First-principles data

With r2SCAN-D4/SMD//B3LYP-D4, we obtain for the breaking of the Si-O bond in a cluster model of SiO2, Si(OH)3-OSi(OH)3, on reaction with OH⁻ in the aqueous phase (1 further explicit water, etchant at 1 mol/L, associative path) (remark: this method missed its lab check; with so few waters the separated reactants lie too high, so the etchant seems too reactive) a free energy of activation ΔG_act (25 °C, max. rise from reactants or any prior minimum) of 54.4 kJ mol⁻¹ and a log10 of the Eyring rate constant per bond (s⁻¹) at 25 °C and 1 M etchant of 3.3. With HSE06, we obtain for an adatom of Ti on free-standing monolayer 2H-MoTe2 (remark: the same atoms are lower as another defect; such values missed their lab check) a (2+/+) CTL above the VBM of 0.11 eV, a (2+/+) CTL below the CBM of 1.46 eV, a defect level ε(+2/+1) with respect to the vacuum level of -5.11 eV, a (+/0) CTL above the VBM of 0.92 eV, a (+/0) CTL below the CBM of 0.65 eV and a defect level ε(+1/0) with respect to the vacuum level of -4.30 eV. With PBEsol + Landauer transport, we obtain for the (11-21) twin boundary in WC-type WC (remark: the same calculation in r2SCAN missed its lab check on pure metals' clean boundaries) an areal resistance of 4.39 fΩ m², a mean probability of electron backscattering at the interface of 57.4 % and a Landauer–Büttiker conductance per unit area of 0.1308 ×10¹⁵ S/m². Calculations on Ga on Sn's site in rutile SnO2 [P42/mnm] (charge 0, spin 1/2, about C2v symmetry, nucleus: Ga with 6 O at 1.90 to 2.20 Å, part of the defect, 2.2 Å from the atom with the most spin) with r2SCAN on HSE06 geometries yield a ⁶⁹Ga nuclear quadrupole coupling eQV_zz/h of -8.83 MHz and a ∫(ρ↑ − ρ↓) dV over the atom's Voronoi cell of -0.007 electrons. Calculations on gaseous NbOBr⁺ (cation of: bromooxoniobium) with ωB97M-V//ωB97X-D3(BJ) yield a spin multiplicity of the ground state of 2. With G0W0 from r2SCAN + r2SCAN relaxation energies, we obtain for an Ar interstitial defect in orthorhombic zirconium dioxide (ZrO2) [Pca21, No. 29] (remark: the carriers may be the host's own; a lower state may be missing; an unsure finite-size correction; a charge may not be stable; the host's gap may be too narrow; the carriers probably lie mostly on the host's atoms; the guest may have taken a host atom's site; not converged with the cell's size; not checked against measurements) a (4+/3+) CTL above the VBM of 0.76 eV. Calculations on the P42/nmc tetragonal modification of Hf0.5Zr0.5O2 (epitaxial constraint: polar phase (111), biaxial strain -3%, orientation of lowest energy for this phase, 1 SQS, Hf16Zr16O64) with r2SCAN+rVV10 (remark: the tetragonal cell is distorted, and is tetragonal only on average) yield a Q_Bader(Hf), mean of 2.72 e, a Q_Bader(Zr), mean of 2.68 e and a Q_Bader(O), mean of -1.35 e. With CCSD(T)//PBE0-D3(BJ), we obtain for the gas-phase reaction WO2(OiPr)2 → WO2(OH)(OiPr) + propene (remark: not checked against measurements) a reaction enthalpy ΔH_r at T = 298 K of 74.8 kJ mol⁻¹.